* monoclinic ordered GaTe$_{0.5}$Se$_{0.125}$S$_{0.375}$ (#6), Bi at the Te position (Bi$_{Te}$) (site 4 of 4), 1 out of 8: r2SCAN+D3(BJ) (remark: doubtful) calculated widest gap near the Fermi level 0.221 eV